First-principles data

At the GGA-PBEsol level, Si3N2O3 in Cmcm shows a directional harmonic mean hole mass ⟨1/mh*⟩⁻¹ of 0.902 m₀, a shear modulus (VRH average) of 131.7 GPa, a modulus of elasticity (Hill average) of 332.7 GPa, a Voigt-Reuss-Hill Poisson ratio ν_VRH of 0.264 and a polycrystalline P-wave velocity of 10.44 km/s.
At the mBJ level, wurtzite cadmium selenide (+0.8% biaxial strain in the (11-20) plane) shows a calculated min. direct gap of 1.896 eV. In experiments on unstrained CdSe (α, P63mc), the band gap is 1.74 eV (298 K).
According to LDA, intermetallic YCoAl2 in Cmcm (on the lattice of YPdAl2) has a density of states within about 0.2 eV of the Fermi energy of 0.830 states/eV per atom.
According to sX-LDA, SnCdSe2 in P63mc (on the lattice of SnZnSe2) (remark: doubtful: the gap is so narrow that the bands may be crossed or inverted) has a calculated min. direct gap of 0.268 eV.